When Bi2Mn3O9 (space group P2/m, #10) is calculated with r2SCAN+U, the mass per unit volume is 5.44 g cm⁻³.

We ran rev-vdW-DF2 on chalcopyrite zinc germanium arsenide and found that its mass per unit volume is 5.19 g cm⁻³ and its decomposition energy (negative if stable) is -53 meV atom⁻¹. Experiment gives it a density of 5.32 g/cm³ (chalcopyrite).